DFT results

Crystal	Case	Theory	Remark	Result
low-density a-InGaZnO4 model with ρ = 5.53 g·cm⁻³	O atom (bonded to 3 Ga at 1.84 to 1.86 Å), defect-free, melt-quenched sample 1	HSE06 on r2SCAN geometries	such values missed their lab check; a learned potential made the glass	quadrupole coupling C_Q of ¹⁷O 5.19 MHz
bare α-quartz SiO2(0001), closed by siloxane bridges	recoil ejection of O from the surface, kick 50° from the outward normal at a random open azimuth to the O atom, which has 2 O-Si bonds to the surface and is outermost, 1.44 nm² cell at 0 K	HSE06 on r2SCAN geometries	not checked against measurements	frozen-atom removal energy (to take neutral O far away with every atom frozen) 8.78 eV